Calculated properties

1. GaAs, arsenic on the gallium site next to an oxygen-for-arsenic substitution, charge 0, spin 1/2, about C3v symmetry, nucleus: As with 4 Ga at 2.45 to 2.48 Å, 8.31 Å from the atom with the most spin, mean of 6 alike: DFT-HSE06 (remark: this charge is never the stable one; the cell is far too small for this state; the sign means little, as η is near 1) C$_{Q}$(⁷⁵As) 10.1 MHz, nuclear quadrupole coupling asymmetry η 0.92